monoclinic In₂GaSb₂P (Cm, no. 8) was studied in PET-MAD-S 1.6 (machine-learned potential), where its shear modulus (Hill average) equals 27.29 GPa, its Young's modulus (Hill average) equals 69.42 GPa, its Poisson's ratio (Hill average) equals 0.272, its Vickers hardness (empirical estimate) equals 4.121 GPa, its longitudinal speed of sound in a polycrystal equals 4.024 km/s and its transverse speed of sound in a polycrystal equals 2.252 km/s.